[r2SCAN] B4N2AsP (P1) (remark: doubtful: it includes the strain energy of another functional's geometry): energy of mixing from B2NP and B2NAs in the Cm structure = 6.440 meV/atom
[PBEsol] B6N3AsP2 (Cm) (remark: doubtful: the cell and its end members may not have kept one structure): energy of mixing from B2NP and B2NAs in the Cm structure = -9.164 meV/atom